Within SevenNet-l3i5 (machine-learned potential), CdZnAl4O8 (space group R3m) is found to have a shear modulus (Hill average) of 64.88 GPa, a Young's modulus (Hill average) of 173.8 GPa, an elastic constant C11 of 282.1 GPa, an elastic constant C12 of 122.6 GPa, an elastic constant C13 of 124.9 GPa and an elastic constant C33 of 311.4 GPa.

Within rigid-ion Morse (force field), TiSiO4 (space group Pnc2) (remark: doubtful: it relaxed to a cell whose proportions differ from the given one's by over 8%) is found to have a shear modulus (Hill average) of 96.45 GPa, a Young's modulus (Hill average) of 244.2 GPa, a Poisson's ratio (Hill average) of 0.266, a longitudinal speed of sound in a polycrystal of 8.751 km/s, a transverse speed of sound in a polycrystal of 4.941 km/s and an elastic Debye temperature of 764.5 K.

Ag2AlF5 (space group Immm) was studied in PET-MAD-S 1.6 (machine-learned potential), where its shear modulus (Hill average) equals 22.83 GPa, its Young's modulus (Hill average) equals 62.09 GPa, its Poisson's ratio (Hill average) equals 0.360, its longitudinal speed of sound in a polycrystal equals 4.379 km/s, its transverse speed of sound in a polycrystal equals 2.050 km/s and its elastic Debye temperature equals 292.9 K.

Within PET-MAD-S 1.6 (machine-learned potential), Y2PbSnO6 (space group R-3) is found to have a shear modulus (Hill average) of 51.12 GPa, a Young's modulus (Hill average) of 133.7 GPa, an elastic constant C11 of 221.6 GPa, an elastic constant C12 of 108.3 GPa, an elastic constant C13 of 55.44 GPa and an elastic constant C33 of 178.4 GPa.

HfTi2PtS8 (space group C2/m) was studied in DFT-PBEsol, where its shear modulus (Hill average) equals 26.69 GPa, its Young's modulus (Hill average) equals 67.08 GPa, its Poisson's ratio (Hill average) equals 0.257, its longitudinal speed of sound in a polycrystal equals 3.972 km/s, its transverse speed of sound in a polycrystal equals 2.273 km/s and its elastic Debye temperature equals 279.6 K.

Within MACE-MPA-0 (machine-learned potential), Cu2AgZn (space group P4/mmm) is found to have a shear modulus (Hill average) of 24.79 GPa, a Young's modulus (Hill average) of 68.92 GPa, an elastic constant C11 of 115.1 GPa, an elastic constant C12 of 92.63 GPa, an elastic constant C13 of 105.6 GPa and an elastic constant C33 of 112.1 GPa.

Al2WO6 (space group P-31m) was studied in PET-OMat-S (machine-learned potential), where its shear modulus (Hill average) equals 163.9 GPa, its Young's modulus (Hill average) equals 400.2 GPa, its elastic constant C11 equals 433.3 GPa, its elastic constant C12 equals 134.1 GPa, its elastic constant C13 equals 152.7 GPa and its elastic constant C33 equals 406.1 GPa.

Within PET-MAD-S 1.6 (machine-learned potential), Sn2GeSi6C (space group Cm) is found to have a shear modulus (Hill average) of 49.50 GPa, a Young's modulus (Hill average) of 123.7 GPa, a highest zone-centre vibration of the computed cell of 584.9 cm⁻¹, an energy of mixing from Ge3Si6C and Sn3Si6C in the Cm structure of 48.89 meV/atom, a Poisson's ratio (Hill average) of 0.249 and a Vickers hardness (empirical estimate) of 7.475 GPa.